Calculated properties

the elementary step WCl3* + * → WCl2* + Cl* on W(110) was studied in optB88-vdW//rev-vdW-DF2 (remark: this method puts whole depositions too far uphill), where its reaction energy (each species adsorbed separately) equals -0.84 eV.
The point defect H(i) in V (No. 229) (P_H2 = 1 bar, solid solution only, compounds not considered) was studied in RPBE on rescaled r2SCAN geometries (remark: run without spin, though r2SCAN would give the crystal moments; beyond the dilute limit, so only a formal value), where its log10 of the solubility in H atoms per host atom (100 °C) equals -0.5 and its log10 of the solubility in H atoms per host atom (400 °C) equals -1.5.
Within r2SCAN, defect-free O site near the all-amorphous interface of HfO2 on In2O3 (2.6 Å into the amorphous In2O3 from interface 2, total charge +1, reaction: O-H → H on another O, sought towards the channel's middle) (remark: one path at one site in one model; the end differs between HSE06 and r2SCAN; not checked against measurements) is found to have a reverse barrier of 0.17 eV and a reaction energy (final less initial state) of -0.06 eV.
N on O's site in wurtzite ZnO (P63mc) (charge 0, spin 1/2, about Cs symmetry, nucleus: N with 4 Zn at 1.96 to 2.01 Å, part of the defect and with the most spin) was studied in DD-PBE0 on HSE06 geometries (remark: its structure isn't quite that of the measured centre), where its isotropic ¹⁴N hyperfine coupling a equals 18.7 MHz, its axial ¹⁴N hyperfine coupling b (A∥ = a + 2b) equals 31.8 MHz, its quadrupole coupling eQVzz/h of ¹⁴N equals 5.47 MHz and its net spin on the atom (in its Voronoi cell) equals 0.687 electrons.